| crystal | symmetry | system | theory | remark | result |
|---|---|---|---|---|---|
| Cl6 Fe2 Pb1 | P-31m, no. 162 | - | TASK | - | magnetic moment per atom 0.89 μB/atom |
| InLuGe2O7 | C2/m | on the lattice of InScGe2O7 | HSE06 | doubtful: a control may not isolate what it is meant to, or may not be quite as described | calculated smallest valence-to-conduction band gap at the same k-point 4.927 eV |